adlayer of PtCp on Si-terminated PtSi(011) (axes b < a < c), 1.58 nm² cell
functional: RPBE//rev-vdW-DF2
remark: not checked against measurements; the surface itself rearranges
integral formation energy per adsorbate at 3.8 nm⁻², Pt(s)/CH₄(g)/H₂(g) references: 6.77 eV
integral formation energy per adsorbate at 4.4 nm⁻², Pt(s)/CH₄(g)/H₂(g) references: 6.85 eV

acac overlayer on the mixed Al/Rh termination of RhAl(110), 1.77 nm² cell, acac: acetylacetonate
functional: rev-vdW-DF2
work function Φ at 4.0 nm⁻²: 3.18 eV
mean atoms-in-molecules (Bader) net charge per adsorbate at 4.0 per square nanometre: -0.94 e
work function Φ at 4.5 nm⁻²: 3.55 eV
mean atoms-in-molecules (Bader) net charge per adsorbate at 4.5 per square nanometre: -0.91 e

monoclinic HfO2 (P21/c), vacancy of O next to a vacancy of O, charge -3, spin 1/2, on the O site with 4 Hf at a mean 2.20 Å and the O site with 4 Hf at a mean 2.20 Å, about Ci symmetry, nucleus: O with 4 Hf at 2.12 to 2.28 Å, 2.28 Å from the atom with the most spin, mean of 2 alike
functional: DD-PBE0 on HSE06 geometries
a_iso(¹⁷O): -3.69 MHz
axial component of the ¹⁷O hyperfine tensor, (A∥ − A_iso)/2: -1.97 MHz
electric quadrupole interaction constant eQV_zz/h of O-17: 0.52 MHz
spin-up minus spin-down electron count in the atom's Voronoi cell: 0.028 electrons

Si(100)-(2×1), with one H on each dimer atom, reaction Si-H* + Hf(MeCp)2Me(OMe) → Si-Hf(MeCp)2(OMe)* + CH4 (ligand exchange on a hydrogen-ended surface), 1.18 nm² cell
functional: HSE06-D3(BJ)//r²SCAN+rVV10
remark: not checked against measurements; includes a rearrangement after desorption
energy cost of desorbing the gaseous product from the surface: -0.46 eV

Si-Sn bond breaking by OH⁻(aq) in SiGeSn modeled as a SiH₂(OH)-SnH₃ cluster, 3 further explicit waters, etchant at 1 mol/L, associative path
functional: r²SCAN-D4/SMD//B3LYP-D4
remark: this method missed its lab check
Gibbs free energy of the product complex relative to the separated reactants at 25 °C: -84.5 kJ/mol

bare TiO₂ rutile (110) surface, Cl atom (in ClMoO2; bonded to Mo, and to Ti of the surface) of the adsorbed product of the step MoO2Cl2 → MoO2Cl* + Cl*, coverage 0.87 per nm²
functional: PBEsol ΔSCF on r²SCAN+rVV10 geometries
remark: not checked against measurements; the product may have lower forms
EB(Cl 2p3/2) − EB(Cl 2p3/2, Cl bonded to Mo in MoO₂Cl₂ gas): -2.16 eV

P21/c polymorph of HfO₂ with an overall cation-site Al occupancy of 12.5%, a compensating O-site vacancy fraction of 3.12% and the dopants ordered to fill contiguous cation planes one at a time, perpendicular to the polar polymorph's c axis, stress-free, Hf28Al4O62 cell
functional: HSE06 on r²SCAN+rVV10 geometries
remark: not checked against measurements
shift of the highest occupied level from its position in the polar Pca2_1 phase, using anion alignment: -0.08 eV
E_CBM − E_CBM(polar Pca21 phase), aligned at the anions: 0.22 eV

amorphous SiCN:H dielectric whose H atomic fraction is 39% (represented by Si₃₆N₂₂C₂₈H₅₄), reaction Si-H + H2 → Si-H + H2 of one molecule with one Si-H bond, at one 1.49 Å bond picked as typical, with the attacked Si bonded to 1 H, 1 N and 2 C, and the leaving H to 1 Si
functional: r²SCAN on r²SCAN+rVV10 geometries
remark: the same calculation in r2SCAN+rVV10 missed its lab check on reaction energies; the glass is a bond-switching model; an exchange, so it measures only a rearrangement of the glass
ΔEr (free gas + empty glass → reacted glass + free gaseous byproduct, < 0 if favorable): 0.00 eV

H₂O* + Cl* → HCl* + OH* on Al-terminated Al₃Ta(110)
functional: r²SCAN+rVV10//rev-vdW-DF2
remark: the same calculation in rev-vdW-DF2 missed its lab check; a lower minimum lies just before the saddle
activation barrier from reactants adsorbed at infinite separation: 0.56 eV

an O vacancy near the interface of SiO2 on Si(001) (model 3), 5.6 Å into the amorphous SiO2 from interface 1, at a site bonded to 2 Si
functional: hybrid DFT (HSE06)
remark: one site in one model; this method missed its lab check
isotropic 29Si hyperfine splitting constant of the atom bearing the most spin density, in the +1 charge state: -1127.7 MHz

Co at the Ru(0001)/N-terminated wurtzite AlN(0001̄) coincidence interface, one solute atom per 0.76 nm², matched at 4:3 surface cells, rotated by 30°, AlN strained by 0.5% and 0.5%
functional: DFT (PBEsol)
remark: the same calculation in r2SCAN missed its lab check; an idealized interface, with no sites tried inside the AlN; includes a transfer of charge that parted faces wouldn't have
Rice-Wang change in work of separation per solute atom, solute on the AlN fracture surface (negative if embrittling): -0.87 eV

wurtzite ZnO (P63mc), Ag on Zn's site next to interstitial H, charge 0, atom: Ag with 1 H at 1.96 Å, 3 O at 2.18 to 2.20 Å and 2 Zn at 2.82 Å, part of the defect
functional: HSE06 ΔSCF on r²SCAN geometries
remark: such values missed their lab check, which had only other elements
Ag 3d XPS chemical shift vs. Ag on the Zn site (q = -1): 1.54 eV

trigonal Cu₂Al₃ (#164), 0.2 at.% excess Al
functional: PBEsol + dilute-defect thermodynamics
remark: the same calculation in r2SCAN missed its lab check on diffusion in compounds; a lower path may exist
total effective activation energy (vacancy formation plus migration) for diffusion perpendicular to the c axis by Cu vacancies at 300 °C: 1.76 eV
Q_eff ⊥ c (300 °C, Al antisite-vacancy pair, formation + migration): 2.21 eV
Q_eff ⊥ c (300 °C, Cu antisite-vacancy pair, formation + migration): 1.53 eV
Q2V,eff (⟂ c, 300 °C), E_f,2V + Em,2V: 1.23 eV

α-cristobalite SiO2(101) with 4.9 single silanols per nm², N atom (in C10H25HfN2O; bonded to 2 C and Hf; one of 2 alike) of the adsorbed product of the step O-Hf(NEtMe)3* + tBuOH → O-Hf(NEtMe)2(OtBu)* + HNEtMe (earlier: Hf(NEtMe)4 binds at O-H and loses NEtMe as HNEtMe), coverage 0.61 per nm²
functional: HSE06 ΔSCF on r²SCAN+rVV10 geometries
remark: its lab check passed, but had no case like this; the product may have lower forms
N 1s binding energy (referenced to the vacuum level of the adsorbate-free surface, calibrated to one measured line): 402.68 eV

the gas-phase dissociative ionization e⁻ + TeCl(OMe) → Te(OMe)⁺ + Cl + 2 e⁻
functional: ωB97M-V//ωB97X-D3(BJ)
remark: not checked against measurements
thermochemical threshold at 0 K: 11.07 eV

amorphous indium gallium zinc oxide with an atomic ratio of In:Ga:Zn = 4:2:3, O atom (neighbours Ga at 1.83 Å (which has 4 O), Zn at 1.88 Å (4 O), In at 2.02 Å (5 O)), defect-free, quenched sample 2
functional: HSE06 ΔSCF on r²SCAN geometries
remark: not checked against measurements; a learned potential made the glass
O 1s core-level shift (CLS) from the mean O binding energy in the pristine film: 0.31 eV

Cl/Cu(110) with 5.6 Cl atoms nm⁻² adsorbed on the originally clean surface, 0.72 nm² cell
functional: r²SCAN+rVV10
remark: from a provisional projection
mean Cl-Cu ICOHP for added Cl bonded to 2 Cu: -1.94 eV
ICOBI bond index of the Cl–Cu bonds, averaged over added Cl with Cu coordination number 2: 0.26

Ga-O bond breaking by HF₂⁻(aq) in Ga₂O₃ modeled as a Ga(OH)₂(H₂O)-OGa(OH)₂(H₂O) cluster, 3 further explicit waters, etchant at 1 mol/L, a path on which the metal first binds the new group
functional: PBE0-D3(BJ)/SMD//B3LYP-D4
remark: this method missed its lab check; in ωB97M-V/SMD it lies below a neighboring minimum, so is no barrier from that side; includes the metal's uptake of water; the metal may hold too few waters; forms with a further bridge, which can be much lower, were left out
ΔG‡(TS1) vs. separated reactants (Ga–F formation + H transfer, 25 °C): 8.5 kJ/mol
ΔG(TS2, Ga–F formation + H transfer) vs. separated reactants at 25 °C: -9.5 kJ/mol
free energy at 25 °C of the third activated complex (cleavage of the Ga-O bond) with the separated reactants taken as zero: -14.3 kJ/mol

non-crystalline InGaZnO₄, O atom (bonded to 1 Ga and 3 Zn at 1.94 to 2.02 Å), defect-free, quenched sample 4
functional: DFT (r2SCAN)
remark: such values missed their lab check; a learned potential made the glass
C_Q (e²qQ/h) of ¹⁷O: 1.29 MHz
electric-field-gradient (EFG) asymmetry η: 0.80

ionization of the monoanion [Cu(C₂O₄)(H₂O)]⁻ to the dianion [Cu(C₂O₄)(OH)]²⁻ and H⁺ in aqueous media, ligand, in any protonation state: oxalate
functional: PBE0-D3(BJ)/SMD//B3LYP-D4 with no outer waters and a literature proton hydration energy
remark: the same calculation in ωB97M-V/SMD missed its lab check; the method's mean absolute error on like measurements is 4.1 log units
dissociation constant (pKa, 25 °C): 12.1

amorphous In-Ga-Zn oxide (In:Ga:Zn = 2:2:1), In atom (with a share of the trapped electrons; neighbours O at 2.14, 2.19, 2.25 and 2.64 Å; nearest metal Zn at 2.62 Å; 3.21 Å from the defect) at interstitial H (charge -1; as a hydroxyl; nearest metals In at 2.6 Å, In at 2.8 Å, In at 2.9 Å, Ga at 3.0 Å and In at 3.1 Å)
functional: HSE06 on r²SCAN geometries
remark: such values missed their lab check, which had only other elements; a learned potential made the glass; the structure isn't a minimum in HSE06; metals trap two of the electrons, and in HSE06 such forms are almost never as stable as charge +1; includes a lasting rearrangement of the glass
C_Q (e²qQ/h) of ¹¹⁵In: -373 MHz
electric-field-gradient (EFG) asymmetry η: 0.54

CaCu5-type LaCu₅ (#191), (10-11) top surface, current along [-12-10], single crystal with fully diffuse surfaces
functional: r²SCAN + a Boltzmann size-effect model
remark: not checked against measurements; its bulk resistivity comes from a calculation that missed its lab check; the phonons aren't converged
thin-film resistivity at 295 K and 5 nm thickness: 48.2 micro-ohm cm
thin-film resistivity at 295 K and 10 nm thickness: 40.8 micro-ohm cm
thin-film resistivity at 295 K and 20 nm thickness: 37.0 micro-ohm cm

gas-phase reaction Ti(OtBu)4 + H2O → Ti(OH)(OtBu)3 + tBuOH
functional: transition-state theory on ωB97M-V//PBE0-D3(BJ)
remark: not checked against measurements; the barrier from the reactants' complex may be much higher
lg(k′/s⁻¹) at 200 °C and 100 Pa coreactant partial pressure, pseudo-first-order: -1.6
lg(k′/s⁻¹) at 300 °C and 100 Pa coreactant partial pressure, pseudo-first-order: -1.1
lg(k′/s⁻¹) at 400 °C and 100 Pa coreactant partial pressure, pseudo-first-order: -0.7

α-GaN, substitutional arsenic on the nitrogen site (As_{N}), charge +1, spin 1/2, about C1 symmetry, nucleus: N with 4 Ga at 1.93 to 1.97 Å, 3.2 Å from the atom with the most spin
functional: DD-PBE0 on HSE06 geometries
remark: the sign means little, as η is near 1
¹⁴N quadrupole coupling constant e²qQ/h: -0.37 MHz

5-layer stack of WSe2 in AbA BaB AcA CaC AcA stacking, sites lettered from the bottom, anions in capitals
functional: optB86b-vdW
remark: not checked against measurements
in-plane lattice parameter a constrained to the monolayer value: 3.297 Å
interlayer binding energy Eb per interface: 25.28 meV Å⁻²
electrostatic potential step Δφ across the slab (vacuum above minus below): -50.7 mV
out-of-plane dipole moment per unit area P_2D (positive upward): -0.449 pC/m

hexagonal La2O3 (P-3m1), interstitial N, in the lowest form on its migration path
functional: DFT (r2SCAN)
remark: not checked against measurements
lowest diagonal component of the elastic dipole tensor in its principal axes, for charge state -3 and a Fermi level at the valence band edge (positive if it swells the crystal): 6.8 eV
elastic dipole P_mid (intermediate eigenvalue, positive for outward expansion of the crystal), charge -3, EF = VBM: 17.7 eV
elastic dipole tensor, max. principal value (q = -3, EF at VBM, > 0 for expansion): 17.7 eV

the reaction CHCHC* → C2H2* + C* on Ni/Si-terminated NiSi(010) (axes b < a < c)
functional: r²SCAN+rVV10//rev-vdW-DF2
remark: the same calculation in rev-vdW-DF2 missed its lab check; the barrier may be too low, as DFT didn't follow the whole path
energy barrier for the surface reaction from the adsorbed initial state: 1.36 eV

second intermediate in the aqueous cleavage of the Si-N bond of Si(NHSiH3)2F-NHSiH3 (a cluster model of silicon nitride) by HF with H3O⁺, 3 further explicit waters, etchant at 1 mol/L, its parts already together, associative path; at this point: adduct
functional: B3LYP-D4/C-PCM
Si–N(leaving group) distance: 1.717 Å

amorphous indium gallium zinc oxide with an atomic ratio of In:Ga:Zn = 1:4:1, 102 O atoms, defect-free, quenched sample 1
functional: HSE06 on r²SCAN geometries
remark: such values missed their lab check; a learned potential made the glass
mean absolute ¹⁷O quadrupolar coupling constant C_Q over all sites: 4.68 MHz
mean abs(C_Q) of ¹⁷O (79 sites, O–metal CN = 3): 5.20 MHz
mean abs(C_Q) of ¹⁷O (23 sites, O–metal CN = 4): 2.90 MHz

amorphous silicon oxyfluoride (SiOF) whose F atomic fraction is 7% (represented by Si₃₆F₈O₆₈), one Kr atom, at one cell's lowest site, centred 3.3 Å from the nearest atom of the undisturbed glass, closest contact Kr to F 3.32 Å
functional: r²SCAN+rVV10
remark: not checked against measurements; the glass is a bond-switching model
solution energy E_sol (gas-phase reference, negative = bound): -0.31 eV
zero-point energy correction to the solution energy: 0.01 eV

amorphous indium gallium zinc oxide with an atomic ratio of In:Ga:Zn = 1:3:6, O atom (bonded to 1 Ga and 2 Zn; to 1 Ga and 3 Zn without the defect; 2.74 Å from the defect) at an O vacancy (charge +2; the missing O was bonded to 1 Ga and 3 Zn; nearest metals Zn at 2.0 Å, Zn at 2.5 Å, Zn at 2.7 Å, Ga at 2.8 Å and Ga at 3.1 Å)
functional: DFT (r2SCAN)
remark: not checked against measurements; a learned potential made the glass; includes a lasting rearrangement of the glass; without the cell's charged background, about 0.2 eV higher per unit of positive charge; with the core hole its sign may differ
initial-state O 1s core-level binding energy shift relative to the O average in the defect-free film: -0.31 eV
initial-state O 1s core-level binding energy shift relative to the same atom in the defect-free structure: -0.24 eV

gas-phase protolysis Ru(C2H5)Cp(CO)2 + HCl → RuCpCl(CO)2 + C2H6
functional: r²SCAN-D4 on a saddle from the learned potential OrbMol-v2
remark: not checked against measurements; DFT didn't confirm this saddle
ΔEel(separated reactants → TS) for step 2 of 2 on the singlet potential energy surface: 60.8 kJ/mol